We ran r²SCAN+rVV10 on the etch step (*N)2(*NH)Si(NH2) + HF(g) → (*N)(*NH)SiF(NH2) + *NH (HF breaking the Si-N back bond (to *N), with a neighbouring group of the surface as the proton's relay) on a-Si3N4 surface model with 4.3 NH2 sites and 4.3 NH sites per nm² (initial d(Si-N) = 1.71, 1.71, 1.81, 1.85 Å at the reacting Si, 1.85 Å bond broken, cell area 1.16 nm²) (remark: its edge-sharing tetrahedra may be unusually reactive; one patch of a glass that a learned potential made; one site of one small amorphous model; the surface is metastable, as it has a lower form) and found that its calculated Eg of the thin slab with adsorbed products, surface states included is 3.88 eV.

When the etch step (*O)SiF2(CH3) + HF(g) + H2O(g) → *OH + H2O(g) + SiF3(CH3)(g) (HF breaking the last Si-O back bond, with H2O as the proton's relay) on α-cristobalite SiO2(101) surface with 4.9 single silanols/nm² (in-plane cell area of 1.63 nm²) is calculated with r²SCAN+rVV10, the calculated electronic gap of the starting thin slab model, counting surface states is 6.71 eV, the calculated E_gap (thin slab, incl. surface states, TS) is 6.59 eV and the calculated thin-slab band gap including surface states after the reaction step and removal of any gaseous product is 6.58 eV.

We ran HSE06-D3(BJ)//r²SCAN+rVV10 on the reaction SiH3(NiPr2) → SiH3* + NiPr2* (dissociative adsorption) on bare Si(100) in the buckled-dimer p(2×2) phase (simulation cell of area 1.18 nm²) (remark: its k-points omit Γ, so the gap may be too wide; the path was followed in a higher electronic state) and found that its calculated thin-slab Eg including surface states in the adsorbed-product state is 0.89 eV.

When the etch step (*Ge)2Ge(OH)2 + H2O(g) + NH3(g) → (*Ge)Ge(OH)3 + *GeH + NH3(g) (H2O breaking the Ge-Ge back bond, with NH3 as the proton's relay; once the site has reacted with 1 H2O) on Ge(111), with one H on each top Ge atom (1.25 nm² cell) is calculated with HSE06-D3(BJ)//r²SCAN+rVV10 (remark: its k-points omit Γ, so the gap may be too wide; the saddle covers only a later part of the step), the calculated E_gap (thin slab, incl. surface states, TS) is 1.76 eV.